According to HSE06, substitutional phosphorus on the gallium site (P_Ga) in rhombohedral GaInZnO4 in R3m (modeled as ordered, charge state q = +2) (remark: its small supercell probably lowers the symmetry) has a P-O bond length (3 nearest O atoms) of 1.60 Å, a force constant k of the P–O stretch (3 nearest O atoms) of 18.0 eV/Å², a P–O distance (4th nearest O atom) of 1.74 Å, a k_stretch(P–O) for the 4th nearest O of 1.8 eV/Å², a P–O distance (5th nearest O atom) of 1.80 Å and a k_stretch(P–O) for the 5th nearest O of -0.5 eV/Å². At the LAK on r2SCAN geometries level, a Ga atom (bonded to 4 O; 3.80 Å from the defect) at an O vacancy (charge +2; the missing O was bonded to 1 In and 2 Ga; nearest metals Ga at 1.8 Å, Ga at 2.2 Å, In at 2.7 Å, Ga at 3.5 Å and Ga at 3.5 Å) in amorphous In-Ga mixed oxide with a molar In-to-Ga ratio of 1:2 (remark: such values missed their lab check; a learned potential made the glass; includes a lasting rearrangement of the glass) shows a NQCC C_Q for Ga-71 of 15.5 MHz.